## interstitial H near the a-La₂O₃/a-SiO₂ interface, a-La₂O₃ side, 2.8 Å from interface 1, nearest neighbors 1 La and 1 O (q = +1), 4 La (q = -1)
HSE06 hybrid DFT results
remark: one site in one model; a metastable level; the H stays a proton, with its electrons on the stack's own atoms; not converged with the cell's size; its depth differs with its charge; this method missed its lab check
transition level above valence band of amorphous La2O3 (0/-1): 2.34 eV
transition level below conduction band of amorphous La2O3 (0/-1): 2.38 eV
transition level above valence band of amorphous SiO2 (0/-1): 4.44 eV
transition level below conduction band of amorphous SiO2 (0/-1): 3.03 eV